Simulation summary

Q: What does r2SCAN-L give for Ca2Cu3Ga6 (space group R-3c)?
A: The cell volume per atom is 17.4 Å^3/atom.

Q: What does rev-vdW-DF2 give for CuBSeS (space group Cc, monoclinic)?
A: The cell volume per atom is 15.6 Å^3/atom.

Task: estimate the r2SCAN+rVV10 result for GaSn2Bi (space group R3m).
Answer: cell volume per atom 33.3 Å^3/atom

Q: What does r2SCAN give for AlCd2AgTe4 (space group I-4, tetragonal)?
A: The cell volume per atom is 32.9 Å^3/atom.